Task: estimate the DFT-r2SCAN result for MgHg2Zn2Te5 (R3m).
Answer: formation energy -0.49 eV/atom